Calculated properties

formula; space group; system; theory; remark; result
Al(CH3)2Cl* → Al(CH3)2* + Cl* on Al/Ru-terminated RuAl(110); -; -; rev-vdW-DF2; this method puts whole depositions too far uphill; reaction energy E_rxn, non-interacting separate adsorbates -0.09 eV
C2H4 on the Al-terminated (110) surface of D0₂₃ ZrAl3; -; -; optB88-vdW//rev-vdW-DF2; the same calculation in rev-vdW-DF2 missed its lab check on binding energies; "free energy of adsorption with harmonic vibrational contributions at 200 °C and 10 Pa 0.13 eV; free energy of adsorption with harmonic vibrational contributions at 300 °C and 10 Pa 0.38 eV; free energy of adsorption with harmonic vibrational contributions at 400 °C and 10 Pa 0.62 eV"
Sb-substituted Si site at the coincidence heterointerface of Si-terminated CoSi2(111) with two-layer graphene; -; one solute atom per 1.10 nm², matched at 3:7 surface cells, rotated by 10.9°, graphene strained by 0.1% and 0.1%; RPBE+D4; "not checked against measurements; an idealized interface, with no sites tried inside the graphene"; impurity segregation energy at the most favourable site with respect to a substitutional lattice site in bulk CoSi2 (negative = exothermic) -2.33 eV
zinc indium gallium oxide ZnInGaO4; R3m; substitutional Si impurity at the O site (Si_{O}), ordered model, (1 Zn + 3 In)-coordinated O site, charge +4, Si relaxed off the site, like an interstitial beside a vacancy; DFT-PBEsol; "its small supercell probably lowers the symmetry; rough, as an atom is too loosely held to be harmonic"; "on-site force constant of Si along the softest direction 28.3 eV/Å²; middle eigenvalue of the on-site force-constant matrix of Si 42.1 eV/Å²; largest eigenvalue of the on-site force-constant matrix of Si 44.6 eV/Å²"
Mg3CdTe4; P-43m; Sb on Mg's site, an ordered alloy; r2SCAN+rVV10; -; "antimony Bader net charge at a total defect charge of +2 0.65 e; antimony Bader net charge at a total defect charge of +1 0.68 e; antimony Bader net charge at a total defect charge of 0 0.43 e; antimony Bader net charge at a total defect charge of -1 -0.03 e"
Ti interface diffusion at the Mo(110) ∥ TaN(0001) CSL interface (WC-type TaN, Ta termination); -; matched at 15:14 surface cells, rotated by 0.4°, TaN strained by 1.4% and -0.7%; RPBE; "the same calculation in r2SCAN missed its lab check; an idealized interface"; ΔE_seg (reference: most stable solute site in bulk Mo, negative = segregation favored) 0.11 eV
gallium nitride GaN; -; substitutional Li impurity at the Ga site next to a F interstitial defect (Li_{Ga}–F_{i}), net spin 0 μB at charge +1 and 1 μB at charge 0; HISS; "the same atoms are lower as another defect; the spin is unsure; may be a broken-symmetry spin state"; "mass-weighted structural difference ΔQ = (Σ mi ΔR_i²)^½ between charge states +1 and 0 2.73 amu^½ Å; max. atomic displacement, +1/0 0.40 Å"
fluorinated monoclinic HfO2(-111), with 18.3 F per nm²; -; "I atom (bonded to Hf; one of 3 alike) of intact adsorbed HfI4, coverage 0.76 per nm²"; r2SCAN ΔSCF on r2SCAN+rVV10 geometries; "not checked against measurements; the surface is metastable, as it has a lower form; at best metastable, as a reacted form is lower; a bond of the surface opens"; "chemical shift ΔEb of the iodine 3d5/2 binding energy relative to iodine bonded to hafnium in HfI4 vapour -1.16 eV; ΔBE_initial(I 3d5/2) vs. I bonded to Hf in HfI4(g) -0.33 eV; final-state relaxation contribution to the I 3d5/2 chemical shift from iodine bonded to hafnium in the free HfI4 molecule -0.83 eV"
the aqueous cleavage of the Si-N bond of Si(NH2)(OH)2-NH2 (a cluster model of silicon nitride) by two HF; -; 3 further explicit waters, etchant at 1 mol/L, its parts already together, associative path; r2SCAN-D4/SMD//B3LYP-D4; "this method missed its lab check; the change with temperature is unreliable; ωB97M-V's Si-N barriers are far below those from measured etch rates"; log10(k_Eyring/s⁻¹) per bond at 80 °C with 1 mol/L pre-associated etchant 6.8
sulfur at the Σ11 [1-10](113) symmetrical tilt grain boundary in body-centered cubic molybdenum; -; interstitial, 1.01 solute atoms per nm²; PBEsol + Landauer transport; "the same calculation in r2SCAN missed its lab check on pure metals' clean boundaries; may not be converged"; "change in specific resistance relative to the clean grain boundary -0.010 fΩ m²; areal resistance 0.806 fΩ m²; average electron reflection coefficient 50.4 %; Landauer conductance per unit area 0.6252 ×10¹⁵ S/m²"
zircon-type ZrSiO4; -; substitutional La impurity at the Zr site (La_{Zr}), charge +1, spin 1, about C1 symmetry, nucleus: O with 1 Si at 1.66 Å and 2 Zr at 2.20 to 2.30 Å, 2.26 Å from the atom with the most spin; PBEsol on HSE06 geometries; the defect's images may have set the spin's place; "isotropic ¹⁷O hyperfine constant A_iso -16.6 MHz; anisotropic ¹⁷O hyperfine coupling constant b (A∥ = a + 2b) -24.2 MHz; Voronoi spin population of the atom 0.305 electrons"
the gas-phase dissociation Co(C2Me2)(CO)2(NO)⁺ → Co(C2Me2)(CO)(NO)⁺ + CO; -; C2Me2: 2-butyne; ωB97M-V//ωB97X-D3(BJ); "not checked against measurements; far from the other functionals; spin-contaminated"; energy change on dissociation at 0 K 0.83 eV
amorphous In-Ga-Zn-O (In:Ga:Zn = 2:3:1); -; "O atom (neighbours Ga at 1.80 Å (which has 4 O), In at 2.09 Å (5 O), In at 2.15 Å (5 O); 3.24 Å from the defect) at an O vacancy (charge +2; the missing O was bonded to 2 Ga and 1 Zn; nearest metals Ga at 1.7 Å, Ga at 2.3 Å, Zn at 2.5 Å, Ga at 3.4 Å and Zn at 3.7 Å)"; HSE06 on r2SCAN geometries; "such values missed their lab check; a learned potential made the glass; includes a lasting rearrangement of the glass"; "¹⁷O quadrupolar coupling constant C_Q 5.31 MHz; quadrupolar asymmetry parameter ηQ 0.72"
V_O in a-In-Ga-Zn-O (In:Ga:Zn = 2:1:1); -; 171-atom sample no. 7; HSE06 (relaxed in HSE06) + transition-state theory with r2SCAN prefactors; "a learned potential made the glass; not checked against measurements; corrected for the glass's own relaxation"; log10 of the diffusion prefactor in cm²/s (charge +2, 100 to 400 °C) -1.3
S-covered Ir(100) at a coverage of 6.8 S atoms/nm², starting from the clean surface; -; 1.18 nm² cell; r2SCAN+rVV10; -; "initial-state mean Bader charge of the surface iridium atoms that go on to bond 2 added S -0.06 e; mean net atomic charge (Bader) after modification, surface Ir with 2 added S neighbours 0.13 e; ⟨d(Ir–Ir)⟩ of the intact back bonds before modification for surface Ir bonded to 2 of the added S atoms 2.673 Å; average backbond length to Ir after the modification for surface Ir bound to 2 of the added S (intact backbonds only) 2.710 Å"
reaction Al(hfac)I* → Al(hfac)* + I* on Al/Cu-terminated η2-CuAl(001) (axes b < c < a); -; hfac: hexafluoroacetylacetonate; optB88-vdW//rev-vdW-DF2; this method puts whole depositions too far uphill; reaction energy E_rxn, non-interacting separate adsorbates 0.33 eV
reaction Ni(EtCp)2* → Ni(EtCp)* + (EtCp)* on Al/Ni-terminated NiAl(110) precovered with 1.8 CH3CH(CH2)CH3 per nm²; -; 1.64 nm² cell; optB88-vdW//rev-vdW-DF2; "the same calculation in rev-vdW-DF2 missed its lab check on clean surfaces' barriers; DFT didn't follow the whole path"; "transition-state energy relative to the adsorbed reactant 0.85 eV; ETS relative to the gas-phase reactant -0.61 eV"
bare Pt(111); -; ordered monolayer of the phosphonic acid C6H7O3P (R-PO(OH)2 → RPO3* + H2, R = phenyl), 5 molecules per nm², 2 per cell; rev-vdW-DF2; this kind of calculation missed its lab check; height of the monolayer's topmost atom above that of the uncoated surface, excluding hydrogen atoms 7.1 Å
rutile GeO2 (P42/mnm) with Mo on 6.25% of the Ge sites (2.2×10²¹ cm⁻³); -; periodic array of neutral dopants, at the undoped r2SCAN lattice, no spin-orbit coupling; HSE06 on r2SCAN geometries; not checked against measurements; "calculated ⟨EIB⟩ − EV of the lowest majority-spin gap impurity band 1.01 eV; calculated bottom of the lowest majority-spin impurity band in the gap, above the valence band edge 0.89 eV; calculated maximum energy of the lowest majority-spin defect band in the gap above the valence band edge 1.08 eV; degree of filling of the lowest majority-spin impurity band in the forbidden gap 100 %; fraction on Mo of the lowest majority-spin impurity band in the gap 78 %; percentage of the lowest majority-spin in-gap impurity band on the neighbors of Mo 8 %"
Pb on Te's site in free-standing monolayer 2H-MoTe2; -; -; hybrid DFT (HSE06); not checked against measurements; formation energy in the neutral charge state with fcc Pb and solid Te as references 2.06 eV
amorphous In-Ga-Zn-O (In:Ga:Zn = 4:2:3); -; "Zn atom (bonded to 4 O; 2.55 Å from the defect) at an O vacancy with one H 3.4 Å away (charge -1; as H on metal; the missing O was bonded to 1 In, 1 Ga and 2 Zn; the metals nearest to the vacant site are In at 1.4 Å, In at 2.1 Å, In at 2.1 Å, Zn at 3.0 Å and Ga at 3.4 Å)"; DFT (r2SCAN); "such values missed their lab check; a learned potential made the glass; metals trap two of the electrons, and in HSE06 such forms are almost never as stable as charge +1"; "⁶⁷Zn quadrupole coupling C_Q (eQV_zz/h) 45.7 MHz; quadrupolar asymmetry parameter ηQ 0.36"
adsorbed Ti 2-mer on clean rutile-type TiO2(110); -; -; r2SCAN+rVV10; "depends on the slab's thickness; this method missed its lab check; reactions weren't searched for, so a lower one may exist"; energy of a surface-bond-breaking form relative to the ground-state intact form -1.63 eV
Si(100)-(2×1), with one H on each dimer atom; -; reaction Si-H* + PCl3 → Si-PCl2* + HCl (ligand exchange on a hydrogen-ended surface), 1.18 nm² cell; transition-state theory on HSE06-D3(BJ)//r2SCAN+rVV10 with a CCSD(T) cluster correction; "not checked against measurements; a lower path may exist"; "log10 of the barrier-crossing rate in s⁻¹ per vacant site from the gas phase at 100 °C and 1 Torr -24.3; log10 of the barrier-crossing rate in s⁻¹ per vacant site from the gas phase at 200 °C and 1 Torr -18.7; log10 of the barrier-crossing rate in s⁻¹ per vacant site from the gas phase at 300 °C and 1 Torr -15.1; log10 of the barrier-crossing rate in s⁻¹ per vacant site from the gas phase at 400 °C and 1 Torr -12.5; log10(kf/s⁻¹) at 100 °C starting from the adsorbed pre-reaction complex -17.6; log10(kf/s⁻¹) at 200 °C starting from the adsorbed pre-reaction complex -11.2"
interstitial H defect near the a-SiO2/β-Ga2O3 interface with (-201) orientation; -; 5.2 Å into the β-Ga2O3 from interface 2, bonded to 1 O at charge +1, bonded to 2 Ga at charge -1, Fermi level at the VBM of β-Ga2O3, against H2 molecules; HISS; "one site in one model; its depth differs with its charge; not checked against measurements"; defect formation energy in charge state +1 -3.49 eV
bare β-Ga2O3(010); -; "band of the skeletal bend at Mo bonded to Cl and four O (mixed with the skeletal bend at Ga bonded to Cl and three O; one mode per cell) at the reacting site after the step MoO2Cl2 → MoO2Cl* + Cl*, 1.4 nm² cell"; rev-vdW-DF2; "such values missed their lab check in r2SCAN+rVV10; other bonds also changed, which the equation doesn't show; the product may have lower forms; less sure, as it couples to atoms that were held"; ω_harm 435 cm^-1
substitutional Pd on the W site in amorphous W36Si14N50; -; mean over sites; DFT (r2SCAN); "not checked against measurements; a learned potential made the glass; only 2 sites gave a value; sites were chosen for an easy hop of the host's atom"; barrier to jump into a neighbouring W vacancy 0.98 eV
uncharged 180° domain wall in an SnS-type monolayer of PbSnS2 (Sn and S above, Pb and S below); -; started on a row with an upper metal, two walls per 6 cells; r2SCAN+rVV10; "not checked against measurements; the wall may be at a saddle, and functionals differ widely"; "domain wall energy (negative if stripe domains are favored) 19.66 meV/Å; polar displacement ratio u_max/u0 (peak between walls over uniform layer) 0.83"
aluminum arsenide AlAs; F-43m; substitutional Mn on the Al site at the As-core 90° Shockley partial, Burgers vector 1/6⟨112⟩, line along ⟨110⟩, glide plane (111), core structure: glide set, with the double-period reconstruction, one defect per 16.1 Å of line; HSE06 on r2SCAN geometries; "the same calculation in r2SCAN missed its lab check in Si; includes the potential of a charged line, which depends on the cell"; binding energy to the dislocation in charge state -1 (positive = attractive) 0.83 eV
a free-standing (101) film of 8 cation layers cut from polar orthorhombic (Pca21) Hf0.5Zr0.5O2; -; polar axis c, Hf and Zr in alternate planes, with 1 NH3 taken up on each face per 37 Å² cell; one-shot HSE06 on r2SCAN+rVV10 orbitals and geometries; "this method missed its lab check; it may have no barrier to the lower form; sensitive to the arrangement of H; only metastable; the k-mesh can miss a band edge"; "ionisation energy I from bulk Ev at the surface with positive bound charge 6.29 eV; bulk-referenced IP on the negative side of the polarization 8.18 eV"
a 2-atom Mn cluster on Ag(111); -; unreacted with the surface; RPBE; "the same calculation in r2SCAN+rVV10 missed its lab check; its magnetic state differs between methods"; E(heaped or upright) − E(flat-lying) 0.91 eV
ZnO(10-10) (wurtzite), fluorinated, 11.9 F per square nanometre; -; "C atom (bonded to H and 2 C; one of 5 alike) of intact adsorbed aniline, coverage 0.75 per nm²"; PBEsol ΔSCF on r2SCAN+rVV10 geometries; "its lab check passed, but had no case like this; the surface is metastable, as it has a lower form; a bond of the surface opens"; C 1s binding energy (referenced to the vacuum level of the adsorbate-free surface, calibrated to one measured line) 290.74 eV
amorphous Ga-Zn oxide (Ga:Zn = 1:5); -; O atom (bonded to 4 Zn at 1.80 to 2.25 Å), defect-free, quenched sample 3; r2SCAN with semicore states; "such values missed their lab check; a learned potential made the glass; the sign means little, as η is near 1"; ¹⁷O quadrupolar coupling constant C_Q 2.57 MHz